First-principles data

## AlHAsO4(OH) (space group Cc, No. 9)
r2SCAN+rVV10 results
volume: 9 Å³/atom